Calculated properties

DFT (r2SCAN) predicts that Nb_Rh at the Σ5 (310)[001] STGB of CsCl-type RhAl (substituting for Rh 2.1 Å from the boundary plane, one solute atom per 0.84 nm²) (remark: not checked against measurements) has an E_seg relative to a substitutional site in bulk RhAl (negative if bound) of -0.49 eV.